Computed values

According to PET-MAD-S 1.6 (machine-learned potential), a S_N center in B1 hafnium mononitride (1-in-16 replacement) has a substitutional energy of 2.56 eV.
At the DFT-LDA level, Al substituting for Mo in MoSiC2 [P-4m2] (1 in 8) (remark: doubtful: it includes the strain energy of another functional's geometry) shows a substitutional energy of -1.85 eV.